Computed values

DFT-PBE run on C2Sc3Tl2V3 (P-4m2, #115) finished: density of states N(E) averaged over approximately EF ± 0.2 eV = 0.557 states/eV per atom, spin polarization around the Fermi energy = -6.55 %, largest local spin magnetic moment μ_spin = 1.073 Bohr magnetons